Q: What does DFT (r2SCAN) give for NiGaAlO<sub>4</sub> [P4<sub>1</sub>22]?
A: The shear modulus is 105 GPa and the Young's modulus is 272 GPa.

Q: What does DFT (r2SCAN) give for Hf5TaGe4 [P4/m]?
A: The shear modulus is 98 GPa and the Young's modulus is 242 GPa.

Task: estimate the r2SCAN+rVV10 result for In<sub>31</sub>MoTe<sub>16</sub>S<sub>32</sub> [Cm].
Answer: shear modulus 13 GPa and Young's modulus 32 GPa

Q: What does DFT (r2SCAN) give for Ti<sub>5</sub>Co<sub>2</sub>Zn<sub>4</sub> [Pbam]?
A: The shear modulus is 75 GPa and the Young's modulus is 189 GPa.

Task: estimate the DFT (r2SCAN) result for TaRhAl [Pnma].
Answer: shear modulus 59 GPa and Young's modulus 159 GPa

Task: estimate the r2SCAN+rVV10 result for Al₂GaInO₆ [#12].
Answer: shear modulus 75 GPa and Young's modulus 194 GPa

Q: What does DFT (r2SCAN) give for V5Al2 [C2/m]?
A: The shear modulus is 77 GPa and the Young's modulus is 193 GPa.

Q: What does DFT (r2SCAN) give for W3CoB3 [Cmcm]?
A: The shear modulus is 222 GPa and the Young's modulus is 553 GPa.

Task: estimate the DFT (r2SCAN) result for CaAg<sub>5</sub>In [I-4m2].
Answer: shear modulus 21 GPa and Young's modulus 57 GPa

Task: estimate the DFT (r2SCAN) result for Gd15LuBi16O48 [R3].
Answer: shear modulus 37 GPa and Young's modulus 95 GPa

Task: estimate the r2SCAN+rVV10 result for Te<sub>2</sub>SO<sub>7</sub> [Pmn2<sub>1</sub>].
Answer: shear modulus 22 GPa and Young's modulus 56 GPa

Q: What does DFT (r2SCAN) give for CsAsSe<sub>2</sub> [P2<sub>1</sub>/c]?
A: The shear modulus is 7 GPa and the Young's modulus is 17 GPa.